Simulation summary

Within optB88-vdW, neutral V$_{\mathrm{Al}}$ (9-fold site) in Al$_5$Rh (I4/mcm) (Al-rich limit, 48-atom supercell) (remark: doubtful: it includes the strain energy of another functional's geometry) is found to have a formation energy of 1.3 eV.

Neutral V$_{\mathrm{Zr}}$ in Zr$_2$Be$_{17}$ (R$\bar{3}$m) (Be-rich limit, 38-atom supercell) was studied in SevenNet-0 (machine-learned potential), where its formation energy equals 1.6 eV.